First-principles data

HSE06 at r2SCAN's lattice predicts that the (Mg(Zn) + Al(Zn)) complex in B4 ZnO (charge state +1, Cs symmetry) has a mean separation of the defect's aluminum atom from 4 neighbouring oxygen atoms of 1.790 angstrom and a mean separation of the defect's magnesium atom from 4 neighbouring oxygen atoms of 1.966 angstrom.